Calculated properties

Calculations on gaseous CuCl(OH2) with PBE0-D3(BJ) yield a total dipole moment of 8.18 D, a highest occupied molecular orbital (HOMO) energy of -6.77 eV, a theoretical E_gap (HOMO-LUMO) of 5.08 eV, an E_ZPVE of 68.6 kJ mol⁻¹, a molar entropy under standard conditions of pressure, 298 K of 302 J/(mol K) and a harmonic frequency of the mode with the highest IR intensity of 431 cm^-1.

With scalar-relativistic r2SCAN, we obtain for an isolated pair of neutral S and Te atoms (lowest electronic state found, positive if the Te end is positive) a permanent dipole moment (PDM) at R = 2.2 Å of 1.47 D.

With PBE0-D3(BJ), we obtain for gaseous [Ga(vinyl)3]2 a total dipole moment of 0.17 D, a highest occupied molecular orbital (HOMO) energy of -7.46 eV, a theoretical E_gap (HOMO-LUMO) of 6.20 eV, an E_ZPVE of 665.2 kJ mol⁻¹, a molar entropy under standard conditions of pressure, 298 K of 627 J/(mol K) and a harmonic frequency of the mode with the highest IR intensity of 997 cm^-1.

Calculations on gaseous CI3 (name: triiodomethyl radical) with ωB97M-V without VV10//ωB97X-D3(BJ) yield a permanent electric dipole moment of 0.11 D.

Calculations on an isolated pair of neutral Mo and Ba atoms (lowest electronic state found, positive if the Ba end is positive) with scalar-relativistic r2SCAN yield a permanent dipole moment (PDM) at R = 0.35 Å of -4.41 D, a permanent dipole moment (PDM) at R = 0.4 Å of -4.07 D, a permanent dipole moment (PDM) at R = 0.45 Å of -3.55 D, a permanent dipole moment (PDM) at R = 0.5 Å of -3.43 D, a permanent dipole moment (PDM) at R = 0.6 Å of 1.61 D and a permanent dipole moment (PDM) at R = 0.7 Å of -0.71 D.

Calculations on gaseous Mn(CO)5 (name: pentacarbonylmanganese) with ωB97M-V without VV10//ωB97X-D3(BJ) yield a permanent electric dipole moment of 0.62 D.

Calculations on gaseous Ga(C4H11N)H3 (C4H11N has SMILES CC(C)(C)N) (from the crystal with space group Pnma, 4 formula units per primitive cell) with rev-vdW-DF2 yield a dipole moment magnitude of 5.21 D and a mean bond length ⟨d(Ga–N)⟩ of 2.163 Å.

With scalar-relativistic r2SCAN, we obtain for a pair of neutral Mg and I atoms in vacuum (lowest electronic state located, positive if the negative end points away from I) a permanent dipole moment (PDM) at R = 1.8 Å of -0.18 D, a permanent dipole moment (PDM) at R = 2 Å of -0.79 D, a permanent dipole moment (PDM) at R = 2.2 Å of -1.54 D and a permanent dipole moment (PDM) at R = 2.4 Å of -2.41 D.

With ωB97X-D3(BJ), we obtain for gaseous Ru(chd)(CO)2 (chd: 1,3-cyclohexadiene) a magnitude of the dipole moment of 2.56 D.

Calculations on gaseous SnF(NH2)3 (name: triamidofluorotin) with ωB97M-V without VV10//ωB97X-D3(BJ) yield a permanent electric dipole moment of 0.63 D.

Calculations on gaseous TaCl4 with PBE0-D3(BJ) yield a total dipole moment of 0.00 D, a highest occupied molecular orbital (HOMO) energy of -5.84 eV, a theoretical E_gap (HOMO-LUMO) of 2.72 eV, an E_ZPVE of 12.6 kJ mol⁻¹, a molar entropy under standard conditions of pressure, 298 K of 382 J/(mol K) and a harmonic frequency of the mode with the highest IR intensity of 406 cm^-1.

Calculations on an isolated pair of neutral Mo and I atoms (lowest electronic state found, positive if the I end is positive) with scalar-relativistic r2SCAN yield a permanent dipole moment (PDM) at R = 0.8 Å of 2.79 D, a permanent dipole moment (PDM) at R = 0.9 Å of 2.50 D, a permanent dipole moment (PDM) at R = 1 Å of 2.37 D, a permanent dipole moment (PDM) at R = 1.1 Å of 1.92 D, a permanent dipole moment (PDM) at R = 1.2 Å of 1.39 D and a permanent dipole moment (PDM) at R = 1.3 Å of 1.52 D.